{"compound": "Cd2ZnS2Te", "space_group": "P3m1, no. 156", "system": "uniaxial strain ε = +0.75% along [1-100]", "method": "DFT (r2SCAN)", "atomic volume [Å³/atom]": 26.5}
{"compound": "BaPd5", "space_group": "F-43m, no. 216", "method": "PET-OMat-S (machine-learned potential)", "E_form [eV atom⁻¹]": -0.17}
{"compound": "Nb2TaVSi4Sb4", "space_group": "I4mm, no. 107", "method": "DFT (PBEsol)", "E_form [eV atom⁻¹]": -0.44}
{"compound": "GeSb", "space_group": "Pmna, no. 53", "method": "DFT (r2SCAN)", "atomic volume [Å³/atom]": 24.2}
{"compound": "UIrGe2", "space_group": "Immm, no. 71", "method": "DFT (r2SCAN)", "density of states N(E) averaged over approximately EF ± 0.4 eV [states/eV per atom]": 0.680, "near-EF spin polarization [%]": 47.02, "maximum site-projected spin moment [μB]": 2.415}
{"compound": "CuTe", "space_group": "P4/nmm, no. 129", "method": "r2SCAN-L", "density of states N(E) averaged over approximately EF ± 0.2 eV [states/eV per atom]": 0.598, "average Fermi velocity [10⁵ m/s]": 5.118}
{"compound": "SeBr3", "space_group": "Cm, no. 8", "method": "r2SCAN+D3(BJ)", "atomic volume [Å³/atom]": 31.4}
{"compound": "K2NiH4", "space_group": "I4/mmm", "method": "DFT (PBEsol)", "minimum optical phonon frequency ω_min at the Γ point (imaginary modes negative) [1/cm]": 106.1}